{"compound": "FeCr₄VS₈", "space_group": "No. 10", "method": "r²SCAN", "largest atomic moment [μB]": 3.30, "magnetisation [T]": 0.00, "lead of parallel spins over the best other order [meV per magnetic atom]": -94}
{"compound": "Tl2CuCoCl6", "space_group": "I4/m", "method": "r²SCAN+U", "remark": "the magnetic order is undecided", "largest atomic moment [μB]": 2.59, "magnetisation [T]": 0.00, "lead of parallel spins over the best other order [meV per magnetic atom]": 0.0}
{"compound": "Fe₃Co₄Si", "space_group": "No. 129", "method": "r²SCAN", "largest atomic moment [μB]": 3.13, "magnetisation [T]": 2.03, "size of the spin polarisation at Fermi level [%]": 11, "lead of parallel spins over the best other order [meV per magnetic atom]": 116}
{"compound": "Cs₂CrO₃", "space_group": "No. 63", "method": "r²SCAN+U", "largest atomic moment [μB]": 1.42, "magnetisation [T]": 0.00, "lead of parallel spins over the best other order [meV per magnetic atom]": -79.4}
{"compound": "Th₂Co₁₅Al₂", "space_group": "No. 166", "method": "r²SCAN", "largest atomic moment [μB]": 1.79, "magnetisation [T]": 1.04, "size of the spin polarisation at Fermi level [%]": 45, "lead of parallel spins over the best other order [meV per magnetic atom]": 150}
{"compound": "BaMn₂SiP", "space_group": "No. 107", "method": "r²SCAN", "largest atomic moment [μB]": 3.52, "magnetisation [T]": 0.00, "size of the spin polarisation at Fermi level [%]": 0.0, "lead of parallel spins over the best other order [meV per magnetic atom]": -235}
{"compound": "lanthanum monosilicide", "space_group": "No. 63", "method": "r²SCAN", "remark": "the magnetic order is undecided", "largest atomic moment [μB]": 0.07, "magnetisation [T]": 0.03, "size of the spin polarisation at Fermi level [%]": 0.0, "lead of parallel spins over the best other order [meV per magnetic atom]": 1}
{"compound": "Tl₂MnFe₂S₅", "space_group": "No. 44", "method": "r²SCAN", "largest atomic moment [μB]": 3.92, "magnetisation [T]": 0.00, "lead of parallel spins over the best other order [meV per magnetic atom]": -372}